Calculated properties

[ωB97M-V/SMD//B3LYP-D4 with 12 explicit outer waters] CH₃O₃S⁻ dissolved in water, singlet; ligand, in any protonation state: methanesulfonate: mean total intrinsic atomic orbital charge on the outer waters = -0.31 e
[BEEF-vdW on rev-vdW-DF2 geometries] bare Cu(111) substrate, ordered monolayer of the thiol C11H24OS (R-SH → RS* + ½ H2, R = 11-hydroxyundecyl), coverage 3.64 molecules nm⁻², 1 per surface cell (remark: not checked against measurements): work function of the uncoated surface = 4.99 eV
[HSE06 at r²SCAN's lattice] zircon-type hafnium silicate, B dopant on a Si site paired with a F dopant on an O site, charge 0, Cs symmetry, local vibrational mode: the highest of 3 (remark: its lab check passed, but had no case like this): harmonic wavenumber = 1236 cm-1
[r2SCAN meta-GGA] an extra La atom in amorphous SiOₓ with x = 1.5, mean over cells' lowest sites (remark: not checked against measurements; the glass is a bond-switching model): transition level above valence band (+3/+1) = 0.29 eV, transition level above valence band (+1/0) = 2.27 eV